At the r²SCAN+rVV10 level, C on Se's site in rhombohedral Bi2Se3 (R-3m) (on the 6c site with 3 Bi neighbours at a mean 2.85 Å) (remark: this charge state isn't settled) shows a d_min(C–Se), q = +6 of 1.84 Å, an off-center distance of the C dopant, charge state +6 of 3.26 Å, a d_min(C–Se), q = +5 of 1.86 Å, an off-center distance of the C dopant, charge state +5 of 2.55 Å, a d_min(C–Se), q = +4 of 1.86 Å and an off-center distance of the C dopant, charge state +4 of 2.57 Å. At the r2SCAN meta-GGA level, a C-for-Zn substitution in MgZn3Se4 (P-43m) (ordered alloy) shows a d_min(C–Se), q = -3 of 1.89 Å and an off-center distance of the C dopant, charge state -3 of 2.40 Å.